Co2Ga2Ge (P-3m1, no. 164), +2% (0001) biaxial strain | r²SCAN | strain normal to the (0001) plane -1.075 %